First-principles data

We ran PBEsol on the layered Ruddlesden-Popper perovskite Ca5Sn4O13 (cell relaxed at zero pressure) (remark: not checked against measurements) and found that its energy relative to 4 perovskite CaSnO3 + 1 rock-salt CaO is 79.7 meV per formula unit.